DFT results

With ωB97M(2)//PBE0-D3(BJ), we obtain for the gas-phase reaction CHCCCH → CHCCC + H a reaction enthalpy at 298 K of 559.4 kJ/mol.

With PBE0-D3(BJ) on r2SCAN+rVV10 geometries, we obtain for one CO molecule in hydrogenated amorphous silicon carbonitride (SiCN:H) with 39% H (modelled as Si36N22C28H54) (at one cell's lowest site, centred 2.4 Å from the nearest atom of the undisturbed glass, closest contact C to H 2.45 Å) (remark: not checked against measurements; the glass is a bond-switching model; for the intact gas, which may also react with the glass) a solution energy (from the free gas, negative if bound) of -0.19 eV.

Calculations on the acid dissociation equilibrium C₂H₅NO₂ ⇌ H⁺ + C₂H₄NO₂⁻ in aqueous solution (ligand, in any protonation state: glycinate) with ωB97M-V/SMD//B3LYP-D4 with 12 explicit outer waters plus a DLPNO-CCSD(T) correction found without them (remark: the method's mean absolute error on like measurements is 1.0 log units) yield a pKa at 25 °C of 9.3.

Calculations on F trapped at a vacancy of Si in TiSi₂ (Fddd) with r²SCAN (remark: not checked against measurements) yield a log10 of the vacancies per host atom needed to trap half of the F (100 °C) of -41.2, a log10 of the vacancies per host atom needed to trap half of the F (400 °C) of -23.0 and a log10 of the vacancies per host atom needed to trap half of the F (800 °C) of -14.6.

Calculations on an O atom (bonded to 2 In and 1 Ga at 1.84 to 2.13 Å) in amorphous indium gallium zinc oxide with an atomic ratio of In:Ga:Zn = 2:1:1 (pristine structure from quench run 5) with r²SCAN (remark: such values missed their lab check; a learned potential made the glass) yield a quadrupole coupling C_Q of ¹⁷O of 4.43 MHz and a field-gradient asymmetry η of 0.25.

Calculations on Al/Co-terminated CoAl(110) with adsorbed CH₃CCHCCH₂ with r2SCAN+rVV10//rev-vdW-DF2 (remark: the same calculation in rev-vdW-DF2 missed its lab check; the slab's lower magnetic state isn't used) yield a formation energy (against CH4(g) and H2(g)) of 4.90 eV.

With RPBE//r2SCAN+rVV10, we obtain for the reaction AlBr2* + F* + SiBr4(g) → AlBr3* + SiFBr3(g) at a top Al atom (originally bonded to 3 F and 3 O) on fluorinated α-phase Al₂O₃(0001) with 10.2 F per square nanometre (1.37 nm² cell of a rebuilt version of the surface) (remark: not checked against measurements; a state may be metastable; the starting site has a lower form; the surface has many rebuilt forms, and lower ones may exist) a reaction energy of the ligand's uptake of 0.09 eV.

With r2SCAN+rVV10, we obtain for an O atom (bonded to C and Si, and to Zn of the surface) of intact adsorbed Si(OEt)4 on clean amorphous InGaZnO₄ surface (adsorption density 0.86 nm⁻²) (remark: one small patch, and a learned potential made the glass; at best metastable, as a reacted form is lower) a bond length O-C of 1.46 Å, a bond length O-Si of 1.75 Å, a bond length O-Zn (to the surface) of 2.04 Å and a height above the adsorbate-free surface's top heavy atom of 0.3 Å.

Calculations on the model's 6 O atoms bonded to two Hf and two W in the amorphous HfO2 in a stack of a-HfO₂ with W(110) top and bottom electrodes with PBEsol on r2SCAN geometries (remark: atoms' shifts narrowly missed their lab check; one small model of the interface; the stack has a lower, rebuilt form; the shift's zero is unsure by a few tenths of an eV) yield a mean initial-state O 1s binding-energy shift (relative to the mean line 3 to 5.5 Å from the metal in the amorphous HfO2) of 0.68 eV, a lowest initial-state O 1s binding-energy shift (relative to the mean line 3 to 5.5 Å from the metal in the amorphous HfO2) of 0.42 eV and a highest initial-state O 1s binding-energy shift (relative to the mean line 3 to 5.5 Å from the metal in the amorphous HfO2) of 0.79 eV.

Calculations on hydrogen in place of oxygen in a stack of (010)-oriented monoclinic HfO₂ between (110)-oriented molybdenum electrodes with 5.6 additional oxygen atoms per square nanometer (N = 9.4×10¹³ cm⁻², m-HfO₂ site coordinated to 3 Hf, 9.8 Å from the electrode's outermost plane at interface 1) with r²SCAN (remark: one site in one model) yield a charge state at the electrode's Fermi level of 1 e, a number of Bader electrons that the electrode gains from the defect of 0.38, a Bader charge of the H atom of -0.64 e and a length of the H atom's shortest bond, to Hf of 2.11 Å.

With RPBE//rev-vdW-DF2, we obtain for IrH(PF₃)₄(ads) → Ir(PF₃)₄(ads) + H(ads) on IrAl(110) with mixed Al/Ir termination (remark: this method puts whole depositions too far uphill) a reaction energy (each species adsorbed separately) of 0.20 eV.

With r2SCAN + transition-state theory, we obtain for H at an interstitial site in amorphous In-Ga oxide (In:Ga = 1:5 at. ratio) (180-atom model no. 8) (remark: a learned potential made the glass; the activation energy is too high, to judge by measurements) a log10 of the defect's diffusivity in cm²/s (charge +1, at 100 °C) of -18.6, a log10 of the defect's diffusivity in cm²/s (charge +1, at 200 °C) of -14.9, a log10 of the defect's diffusivity in cm²/s (charge +1, at 300 °C) of -12.4 and a log10 of the defect's diffusivity in cm²/s (charge +1, at 400 °C) of -10.8.

Calculations on an ordered monolayer of the phosphonic acid C11H25O3P (R-PO(OH)2 → RPO3H* + ½ H2, R = undecyl) on clean Co(0001) (packing density 3.17 molecules/nm², 1 per supercell) with optB88-vdW on rev-vdW-DF2 geometries (remark: not checked against measurements) yield a reaction energy per molecule (from the uncoated surface and the gas, negative if favourable) of -2.95 eV.

With r²SCAN, we obtain for the Sc-doped (101̄2)[12̄10] symmetric tilt grain boundary in hcp Ru (solute in place of Ru, solute density per area 2.92 nm⁻²) a shortest Sc-Ru distance of 2.63 Å, a Bader charge of the Sc solute of 1.54 e and an expansion normal to the boundary, relative to the clean one of 0.11 Å.

With HSE06, we obtain for H at an interstitial site in amorphous In-Ga oxide (In:Ga = 1:2 at. ratio) (remark: a learned potential made the glass; not checked against measurements; the RPA puts such levels lower in energy) a standard deviation over samples of the transition level (+1/-1, between each charge's most stable site, counting only the hydride at -1) of 0.09 eV and a standard deviation over samples of the transition level (+1/-1, between each charge's most stable site) of 0.10 eV.

Calculations on Ni₂HfSb (P6₃/mmc) (r2SCAN-relaxed structure) with r2SCAN + SOC + Boltzmann transport with a constant mean free path (remark: the same calculation in r2SCAN missed its lab check; so anisotropic that a polycrystal's value can lie far from the mean) yield an ordinary weak-field Hall coefficient at 295 K (negative if electron-like) (field along a) of 2.18 ×10⁻¹⁰ m³/C, an ordinary weak-field Hall coefficient at 295 K (negative if electron-like) (field along c) of 4.98 ×10⁻¹⁰ m³/C and an ordinary weak-field Hall coefficient at 295 K (negative if electron-like) (averaged over directions) of 3.12 ×10⁻¹⁰ m³/C.

With PBEsol on r2SCAN+rVV10 geometries, we obtain for an unsupported 4-cation-layer (011) slab cleaved from ferroelectric o-ZrO₂ (Pca21) (polar axis [001], no adsorbates, faces labeled by the initial (as-cut) polarization direction) (remark: not checked against measurements; the film left that phase as it relaxed, and what it became depends on the search) an excess energy per surface area (mean of both faces, relative to the crystal) of 1.080 J/m², an energy relative to the bulk monoclinic (P21/c) phase of 689.6 meV per cation and a vacuum level at the polarization's positive face minus that at its negative face of 0.00 eV.

With r2SCAN on r2SCAN+rVV10 geometries, we obtain for a surface Ni atom (bonded to H and 4 Si, and to Al of the adsorbate; 0.1 Å above the adsorbate-free surface's top heavy atom) beside reacted AlH3(NMe3) (split into C3H11AlN (on Ni and Si) and H (on Si)) on bare NiSi(010), in the setting Pnma, whose b is the shortest axis (coverage 0.89 per nm²) (remark: the thin slab distorts; the surface is metastable, as it has a lower form; other products may be lower) a Bader charge of Ni (ground state) of -0.65 e and a Bader charge of Ni (with the core hole, counting its charge) of -0.23 e.

With r²SCAN, we obtain for an interstitial boron atom in 4H-SiC (μ_tot(q = +1) = 0 μB, μ_tot(q = 0) = 1 μB, q = +1 in a metastable atomic configuration) (remark: one charge is never the lowest (negative U); such values missed their lab check) an emission width at 0 K (electron capture at charge +1) of 0.34 eV and an emission width at 0 K (hole capture at charge 0) of 0.44 eV.

Calculations on CH3CH2CH3 adsorbed on Si-terminated Mo5Si3(110) with optB88-vdW//rev-vdW-DF2 (remark: the same calculation in rev-vdW-DF2 missed its lab check on binding energies) yield a harmonic free energy of adsorption at 10 Pa (200 °C) of 0.65 eV, a harmonic free energy of adsorption at 10 Pa (300 °C) of 0.86 eV and a harmonic free energy of adsorption at 10 Pa (400 °C) of 1.07 eV.

With B2GP-PLYP-D3(BJ)//ωB97X-D3(BJ), we obtain for the gas-phase dissociative electron attachment e⁻ + RhMeF → RhF⁻ + CH3 (remark: not checked against measurements; a ground state's spin is unsure) a thermochemical threshold energy at 0 K of 0.93 eV.

With CCSD(T) with measured sublimation enthalpies and rev-vdW-DF2's formation energy of the solid, we obtain for the reaction Ni(PF3)4(g) + 3/2 AlH(CH3)2(g) → NiAl(s) + 1/2 Al(CH3)3(g) + 4 PF3(g) + 3/2 CH4(g) a reaction enthalpy at 298 K of -0.98 eV.

Calculations on one He atom in amorphous sp²-bonded BN (at one cell's bottleneck, in a ring of 8 B and 8 N atoms, centred 2.03 Å from the nearest atom of the undisturbed glass, closest contact He to B 2.17 Å, at the transition state) with r2SCAN+rVV10 (remark: the glass is a bond-switching model) yield a Bader charge of He of -0.03 e, a largest displacement of an atom of the glass of 0.17 Å and a strain energy of the glass of 0.08 eV.

Calculations on the reaction Hf(MeCp)2Me(OMe) → C14H19HfO* + H* (by C-H scission; Hf(MeCp)2Me(OMe) = methoxo(methyl)bis(methylcyclopentadienyl)hafnium) on clean Cu(111) (1.48 nm² supercell) with optB88-vdW//r2SCAN+rVV10 (remark: r2SCAN+rVV10 missed its lab check on barriers) yield an activation barrier (from the adsorbed state) of 1.42 eV and a transition-state energy (relative to the separated reactants) of 0.34 eV.

With rev-vdW-DF2//r2SCAN+rVV10, we obtain for the reaction C3H9Si* + H2 → C3H10Si + H* at a full inhibitor layer of (dimethylamino)trimethylsilane (bound by SiMe3(NMe2) + H* → SiC3H9* + C2H7N; 3.9 per nm²) on amorphous Ta2O5 with 4.7 OH per nm² (1.27 nm² cell) (remark: r2SCAN+rVV10 missed its lab check on layers' densities and losses; one patch of a glass that a learned potential made; the slab has a lower form) an activation barrier (from the adsorbed state) of 2.31 eV, a transition-state energy (relative to the separated reactants) of 2.24 eV, a reaction energy (from the separated reactants to the adsorbed products) of 0.85 eV, a reaction energy (from the separated reactants to the separated products) of 1.26 eV, a reaction energy (from the separated reactants to the separated products, with the surface annealed) of 1.09 eV and a desorption energy of the gaseous product of 0.41 eV.

With r2SCAN+rVV10, we obtain for zinc blende Al0.75Sc0.25N with Hf on 18.8% of the cation sites and compensating vacancies on 6.25% of the cation sites (stress-free, one quasi-random Al24Sc12Hf9N48 cell) a mean Bader charge of Al of 2.48 e, a mean Bader charge of Sc of 1.89 e, a mean Bader charge of Hf of 2.29 e and a mean Bader charge of N of -2.14 e.

Calculations on the gas-phase dissociative electron attachment e⁻ + BH3(OH2) → BH2(OH2)⁻ (as loosely held pieces) + H with r2SCAN-D4//ωB97X-D3(BJ) (remark: not checked against measurements) yield a thermochemical threshold energy at 0 K of 0.77 eV.

Calculations on V_O–Cl complex near the a-SiO₂/a-InGaZnO₄ interface (a-InGaZnO₄ side of interface 1, d = 0.8 Å) with HSE06 (remark: one site in one model; a lower structure may be missing; not checked against measurements) yield a passivation reaction energy (negative if exothermic) exchanging atoms with Cl2 molecules (Fermi level at mid-gap of amorphous InGaZnO4) of -0.57 eV and a passivation reaction energy (negative if exothermic) from HCl, releasing 1/2 H2 (Fermi level at mid-gap of amorphous InGaZnO4) of 0.41 eV.

Calculations on the reaction CH2CC(O)CHCCC* → CHCC(O)CHCCC* + H* on Ir(211) with rev-vdW-DF2 yield a C-H distance in the transition state (breaking bond) of 1.45 Å, a magnitude of the transition state's imaginary frequency (rigid slab) of 803 cm-1, a net Bader charge on the adsorbate in the transition state of -0.90 e and a zero-point correction to the forward barrier of -0.15 eV.

With rev-vdW-DF2, we obtain for NF₃/(2×1)-O/Mo(110) with half a monolayer of threefold-site O (coverage 0.89 per nm², reacted: split into N (on Mo) and 3 × F (on Mo), 3 F-N bonds opened) (remark: not checked against measurements; other products may be lower) a reactive adsorption energy from the gas (negative if exothermic) of -9.96 eV.

Calculations on the reaction O-[C3H9Si]* + Hf(NMe2)4 → O-Hf(NMe2)3* + [C3H9Si]NMe2 (Hf(NMe2)4 = tetrakis(dimethylamido)hafnium) at a full inhibitor layer of chlorotrimethylsilane (bound by SiMe3Cl + H* → SiC3H9* + HCl; 2.5 per nm²) on amorphous HfO2 with 6.7 OH per nm² (1.19 nm² cell) with ωB97M-V//r2SCAN+rVV10 (remark: not checked against measurements; one patch of a glass that a learned potential made; other bonds change too) yield a reaction energy (from the separated reactants to the adsorbed products) of -0.48 eV and a reaction energy (from the separated reactants to the separated products) of -0.19 eV.

With scalar-relativistic PBE0, we obtain for a two-atom system of uncharged Ga and Hf in free space (lowest electronic state found, relative to the separated-atom limit) (remark: not checked against measurements; lacks spin-orbit coupling, which matters here) an interaction energy (1 Å apart) of 167.0 eV, an interaction energy (1.1 Å apart) of 105.9 eV, an interaction energy (1.2 Å apart) of 68.01 eV, an interaction energy (1.3 Å apart) of 44.02 eV, an interaction energy (1.4 Å apart) of 28.58 eV and an interaction energy (1.5 Å apart) of 18.59 eV.